## LiAl2TaN4 (Pmn21), (230)-oriented surface
r²SCAN results
surface formation energy: 1.82 J/m2

## LaY3Rh3PtSbTe3 (R3m), (01-18)-oriented surface
r2SCAN+rVV10 results
remark: may be polar
surface formation energy: 1.23 J/m2

## PtV2Se6 (C2/m), (20-1)-oriented surface
r2SCAN+rVV10 results
surface formation energy: 0.22 J/m2

## HfGeS3 (Pnma), (103)-oriented surface
r²SCAN results
surface formation energy: 0.08 J/m2

## TcOsGa2AlGe (C2), (001)-oriented surface
r²SCAN results
remark: may be polar
surface formation energy: 1.89 J/m2

## tungsten oxytetrabromide (I4), (530)-oriented surface
r²SCAN results
surface formation energy: 0.04 J/m2

## Mg2SiTe4 (I-4), (001)-oriented surface
r²SCAN results
surface formation energy: 0.34 J/m2

## Li5Be2Si2 (P-3m1), (0001)-oriented surface
r²SCAN results
surface formation energy: 0.56 J/m2

## Co4PtGa5 (R-3m), (10-14)-oriented surface
r²SCAN results
surface formation energy: 1.63 J/m2

## Co3Be3SiB2 (P-62m), (10-10)-oriented surface, NM calculation
PBEsol results
surface formation energy: 1.80 J/m2

## CdS2 (P63/mmc), (10-15) surface
r2SCAN+D4 results
remark: perhaps lowered by a distortion
surface formation energy: 0.25 J/m2

## Pd4Pt16As5Se11 (P1), (10-2)-oriented surface
r²SCAN results
surface formation energy: 0.71 J/m2

## Cs2Cd3Te4 (Ibam), (010)-oriented surface
r2SCAN+rVV10 results
surface formation energy: 0.32 J/m2

## NbRu4Ga3 (Im-3m), (211)-oriented surface
r²SCAN results
surface formation energy: 2.42 J/m2

## Sr2OCl2 (Ibam), (010)-oriented surface
r²SCAN results
surface formation energy: 0.35 J/m2

## WZ aluminum arsenide, (21-30)-oriented surface
r²SCAN results
surface formation energy: 0.79 J/m2

## LiNbGa2 (P4/mmm), (100)-oriented surface
PBEsol results
surface formation energy: 1.49 J/m2

## HgZnGeS4 (I-4), (112) surface
r²SCAN results
surface formation energy: 0.47 J/m2

## CaCu2Si2 (I4/mmm), (112)-oriented surface
r²SCAN results
surface formation energy: 1.22 J/m2

## zinc diarsenide (Pna21), (100)-oriented surface
r²SCAN results
surface formation energy: 0.44 J/m2

## phosphorus pentoxide (C2/c), (10-1)-oriented surface
PBEsol results
surface formation energy: 0.56 J/m2

## zinc-blende CdSe (F-43m), (100) surface
r²SCAN results
surface formation energy: 0.47 J/m2

## epsilon1-copper germanide, (101)-oriented surface
r²SCAN results
surface formation energy: 1.11 J/m2

## Pb2GeTa4O13 (P21), (101)-oriented surface
r²SCAN results
surface formation energy: 0.88 J/m2